Calculated properties

Interstitial Zn in wurtzite CdS [P63mc] was studied in DD-RSH-CAM, where its distance between Zn and its nearest neighbor S in the +2 charge state equals 2.29 Å, its distance between Zn and its nearest neighbor S in the +1 charge state equals 2.48 Å and its distance between Zn and its nearest neighbor S in the 0 charge state equals 2.71 Å.

Within hybrid DFT (HSE06), Zn on Mo's site in 3R-MoS2 [R3m] is found to have a distance between Zn and its nearest neighbor S in the 0 charge state of 2.46 Å, a Zn displacement from the ideal lattice site, charge state 0 of 0.06 Å, a distance between Zn and its nearest neighbor S in the -1 charge state of 2.46 Å, a Zn displacement from the ideal lattice site, charge state -1 of 0.03 Å, a distance between Zn and its nearest neighbor S in the -2 charge state of 2.46 Å and a Zn displacement from the ideal lattice site, charge state -2 of 0.05 Å.